Simulation summary

According to DFT (r2SCAN), wurtzite Si0.5Ge0.5 (space group No. 186) has a relative total energy (I-4m2 phase taken as zero) of -417.7 meV atom⁻¹.